First-principles data

SiH2F* → SiHF* + H* on Co/Si-terminated CoSi(100) was studied in optB88-vdW//rev-vdW-DF2 (remark: not checked against measurements), where its reaction energy (each species adsorbed separately) equals 0.30 eV.

HfO2 in the polar orthorhombic Pca2_1 structure doped with Sn at 3.12% of cation sites and containing uncompensated O vacancies at 1.56% of O sites (unstressed, one Hf31SnO63 SQS, uniform polarization inversion, SA-type oxygen displacement across the cation planes, Pbcm structure on the path) was studied in PBEsol (remark: not checked against measurements), where its switching barrier equals 158.3 meV per formula unit, its energy of the reversed state relative to the start, with the dopants left in place equals -0.1 meV per formula unit and its spontaneous polarization (half the charge switched along c) equals 67.1 μC/cm².

Within transition-state theory on r2SCAN+rVV10, a single Al adatom at a B step (with a triangular microfacet) of Al(111) (remark: this method missed its lab check on barriers; only a scale, as the barrier is under 3 kT) is found to have a rate per path of descending the step by a hop (400 °C) of 1.2e+11 s⁻¹.

The reaction [C5H7O2]* + HfCp2Cl2 → Cl* + [C5H7O2]Hf(C5H5)2Cl* (HfCp2Cl2 = dichlorobis(cyclopentadienyl)hafnium) at a full inhibitor layer of acetylacetone (enol) (bound by Hacac + OH* → C5H7O2* + H2O; 3.3 per nm²), less one molecule per cell, on a-HfO2 slab with 6.7 surface OH per nm² (supercell area 1.19 nm², p_gas = 10 Pa) was studied in transition-state theory on HSE06-D3(BJ)//r2SCAN+rVV10 (remark: not checked against measurements; one patch of a glass that a learned potential made; the product can fall back, so it assumes a further step that takes 1 s; with estimated vibrations), where its log10 of the net rate per site in s⁻¹, ignoring competing reactions (150 °C) equals -11.4, its log10 of the net rate per site in s⁻¹, ignoring competing reactions (250 °C) equals -11.8 and its log10 of the net rate per site in s⁻¹, ignoring competing reactions (350 °C) equals -12.1.

Within binary-encounter-Bethe (BEB) theory on Hartree-Fock orbitals with an ωB97M-V threshold, gaseous InMe2(NMe3) (name: dimethyl(trimethylamine)indium) (remark: not checked against measurements) is found to have a total electron-impact ionization cross section at 8 eV of 0.670 Å², a total electron-impact ionization cross section at 10 eV of 1.35 Å², a total electron-impact ionization cross section at 12 eV of 2.22 Å², a total electron-impact ionization cross section at 15 eV of 3.88 Å², a total electron-impact ionization cross section at 20 eV of 8.13 Å² and a total electron-impact ionization cross section at 30 eV of 14.4 Å².

Within scalar-relativistic r2SCAN, an isolated pair of neutral Br and Zr atoms (lowest electronic state found, relative to the separate atoms) (remark: not checked against measurements) is found to have an interaction energy (0.7 Å apart) of 677.0 eV, an interaction energy (0.8 Å apart) of 421.0 eV and an interaction energy (0.9 Å apart) of 273.3 eV.

Within r2SCAN+rVV10//rev-vdW-DF2, the reaction SiH2OCH3* → CH3O* + SiH2* on Si-terminated NbSi2(10-12) (remark: not checked against measurements; the surface itself rearranges) is found to have a reaction energy (each species adsorbed separately) of -0.36 eV.

Within ωB97M-V//ωB97X-D3(BJ), gaseous BFCl2 (name: dichlorofluoroborane) is found to have a Cl 3p share of the orbital emptied by vertical ionization of 98 % and a root-mean-square radius of the orbital emptied by vertical ionization of 1.9 Å.

cyclo[CCCH2CH2CCHCH2CH]* + * → cyclo[CCCH2CH2CCCH2CH]* + H* over Ir(111) was studied in harmonic transition-state theory on RPBE//rev-vdW-DF2, where its log10 of the forward rate constant in s⁻¹ (200 °C) equals 6.3, its log10 of the forward rate constant in s⁻¹ (300 °C) equals 7.5, its log10 of the forward rate constant in s⁻¹ (400 °C) equals 8.4 and its log10 of the backward rate constant in s⁻¹ (300 °C, per site at unit coverages) equals 6.1.

Within B2GP-PLYP-D3(BJ)//ωB97X-D3(BJ), gaseous CFI2 (name: fluorodiiodomethyl radical) (remark: not checked against measurements) is found to have a vertical ionization energy of 8.11 eV, a vertical electron affinity of 1.07 eV, an adiabatic electron affinity of 2.41 eV and an anion vertical detachment energy of 3.25 eV.

A Zn atom (bonded to 5 O; 2.69 Å from the defect) at interstitial H (charge -1; as a hydroxyl; nearest metals Ga at 2.4 Å, Zn at 2.4 Å, Zn at 2.6 Å, Zn at 2.7 Å and Zn at 2.9 Å) in amorphous In-Ga-Zn-O (In:Ga:Zn = 2:1:2) was studied in LAK on r2SCAN geometries (remark: such values missed their lab check; a learned potential made the glass; metals trap two of the electrons, and in HSE06 such forms are almost never as stable as charge +1; includes a lasting rearrangement of the glass), where its quadrupole coupling C_Q of ⁶⁷Zn equals -20.2 MHz.

Within PBE0-D3(BJ) on r2SCAN+rVV10 geometries, the reaction Si-CH3 + NH3 → Si-NH2 + CH4 of one molecule with one Si-CH3 bond in OSG network (SiCOH) of composition Si22C22O33H66 with as many CH3 groups as silicon atoms (attack on Si bonded to 3 O and 1 C, cleaving one typical 1.83 Å bond to C that carries 3 H and 1 Si, at 110°, 111° and 111° to that bond) (remark: the same calculation in r2SCAN+rVV10 missed its lab check on reaction energies; the glass is a bond-switching model; the molecule splits at another bond first) is found to have a reaction energy (from the free gas and the empty glass, with the by-product removed to the gas, negative if favourable) of -0.64 eV.

the gas-phase dissociative electron attachment e⁻ + ReO3Me → ReO3 + CH3⁻ was studied in CCSD(T)//ωB97X-D3(BJ) (remark: not checked against measurements), where its thermochemical threshold energy at 0 K equals 3.37 eV.

Within PBEsol, polar orthorhombic (Pca21) Hf0.5Zr0.5O2 with Ce on 6.25% of the cation sites ((111) film at -3% biaxial strain, one quasi-random Hf15Zr15Ce2O64 cell, uniform polarization reversal with the polar and spacer layers swapping roles) (remark: not checked against measurements) is found to have a switching barrier of 16.1 meV per formula unit, an energy of the reversed state relative to the start, with the dopants left in place of -1.4 meV per formula unit and a spontaneous polarization (half the charge switched along c) of 54.6 μC/cm².

the aqueous conversion of [Sn(HO2)(OH)4(H2O)]⁻ (octahedral, singlet, ligand bound by 1 O, protonated at O) to [Sn(HO2)(OH)4]⁻ (trigonal bipyramidal, singlet, ligand bound by 1 O, protonated at O) (balanced by liquid water; ligand, in any protonation state: peroxide) was studied in r2SCAN-D4/SMD//B3LYP-D4 with no outer waters (remark: not checked against measurements), where its standard Gibbs energy change at 25 °C equals 3.1 kJ/mol.

An O atom (bonded to 2 In and 2 Ga; 2.62 Å from the defect) at an O vacancy holding one H (charge -1; as H on metal; the missing O was bonded to 2 In and 2 Ga; nearest metals Ga at 1.8 Å, Ga at 2.3 Å, In at 2.5 Å, Zn at 3.4 Å and In at 3.5 Å) in InGaZnO4 quenched into the amorphous state at 270 K ps⁻¹ was studied in r²SCAN (remark: such values missed their lab check; a learned potential made the glass; the structure isn't a minimum in HSE06; it may ionize in a larger cell; metals trap two of the electrons, and in HSE06 such forms are almost never as stable as charge +1; includes a lasting rearrangement of the glass), where its quadrupole coupling C_Q of ¹⁷O equals 4.09 MHz and its field-gradient asymmetry η equals 0.69.

The step along [001] on the (110) surface of NiAl [Pm-3m] (unreconstructed, one layer high, from the vicinal (210) surface with terraces 6.1 Å wide, lowest-energy edge termination in PBEsol at midway chemical potentials, whose least coordinated atom is Al with 8 neighbours, with 0.5 more Al atoms per period than the crystal and its terraces would have) was studied in PBEsol, where its lowering of the step energy by relaxation (per period) equals 28 meV, its number of missing neighbours per period (within 2.98 Å, beyond the terraces') equals 2, its step period equals 2.86 Å and its step height equals 2.02 Å.

V_O near the a-HfO2/a-InGaZn4O7 interface (distance to interface 1 = 4.0 Å, in a-InGaZn4O7, nearest neighbors 1 × In, 3 × Zn) was studied in HSE06 (remark: one site in one model; one charge is only metastable; the glass itself may hold the carrier; a nearby site is lower; a lower state of another sort isn't counted; not converged with the cell's size; a lower structure may be missing; this method missed its lab check), where its transition level above valence band of amorphous InGaZn4O7 (+2/+1) equals 2.83 eV, its transition level below conduction band of amorphous InGaZn4O7 (+2/+1) equals -0.35 eV, its transition level above valence band of amorphous HfO2 (+2/+1) equals 2.52 eV and its transition level below conduction band of amorphous HfO2 (+2/+1) equals 3.03 eV.

Within harmonic transition-state theory on RPBE//rev-vdW-DF2, the surface reaction Si2H6(ads) + F(ads) → SiH3SiH2(ads) + HF(ads) on Mo(110) bearing 7.1 preadsorbed F per nm² (supercell area of 1.12 nm²) (remark: the layer rearranges into a higher form than its reference, and a lower one may exist; an adsorbed state may be short-lived; an adsorbate has partly split) is found to have a log10 of the backward rate constant in s⁻¹ (300 °C, per site at unit coverages) of 0.3.

Mo_3/β-Si3N4(10-10) with surface NH2 and NH densities of 4.5 and 4.5 nm⁻², respectively (energetically best mounded or standing shape) was studied in r2SCAN+rVV10 (remark: may include a change of the surface itself), where its shortest Mo-Mo distance within the cluster equals 2.16 Å, its shortest distance to a surface N atom equals 2.27 Å, its net Bader charge on the cluster equals 0.13 e, its net Hirshfeld spin moment on the cluster equals 1.5 μB and its adhesion energy against the free cluster frozen in this shape (positive if bound) equals 3.13 eV.

Within transition-state theory on rev-vdW-DF2//r2SCAN+rVV10, the reaction [C5H7O2]* + Zr(NMe2)4 → NMe2* + [C5H7O2]Zr(NMe2)3* (Zr(NMe2)4 = tetrakis(dimethylamido)zirconium) at a full inhibitor layer of acetylacetone (enol) (bound by Hacac → C5H7O2* + ½ H2; 3.4 per nm²), less one molecule per cell, on clean (100)-oriented TiN surface (supercell area 1.78 nm², p_gas = 10 Pa) (remark: not checked against measurements; with estimated vibrations) is found to have a Arrhenius activation energy of the reaction from the adsorbed state (250 °C) of 1.53 eV, a log10 of the rate constant of the reaction from the adsorbed state in s⁻¹ (250 °C) of -7.3 and a log10 of the forward rate per site in s⁻¹, ignoring the reverse reaction (250 °C) of -18.6.

Within PBE0-D3(BJ)//ωB97X-D3(BJ), the gas-phase dissociation SiH2(OH)2 → SiH(OH)2 + H (remark: not checked against measurements) is found to have a bond dissociation energy at 0 K of 3.81 eV.

Within RPBE//r2SCAN+rVV10, the reaction Ru(EtCp)(NC4H4) → Ru(EtCp)* + NC4H4* (Ru(EtCp)(NC4H4) = (ethylcyclopentadienyl)(pyrrolyl)ruthenium) on clean C54-TiSi2(001) surface (surface cell area 1.57 nm²) (remark: r2SCAN+rVV10 missed its lab check on barriers; a higher saddle may lie on the way; the adsorbed molecule has a nearly broken bond; the slab has a lower form) is found to have an activation barrier (from the adsorbed state) of 0.34 eV.

the reaction of adsorbed H2O with adsorbed O to form 2 adsorbed OH on aluminum-terminated Al3Ta(110) was studied in harmonic transition-state theory on r2SCAN+rVV10//rev-vdW-DF2 (remark: the same calculation in rev-vdW-DF2 missed its lab check on barriers), where its log10 of the forward rate constant in s⁻¹ (200 °C, per site at unit coverages) equals 10.2, its log10 of the forward rate constant in s⁻¹ (300 °C, per site at unit coverages) equals 10.5, its log10 of the forward rate constant in s⁻¹ (400 °C, per site at unit coverages) equals 10.7 and its log10 of the backward rate constant in s⁻¹ (300 °C, per site at unit coverages) equals 3.9.